Computed values

PET-OMat-S (machine-learned potential) run on calcium tin telluride CaSn2Te3 (Immm) finished: volume = 33.2 Å3/atom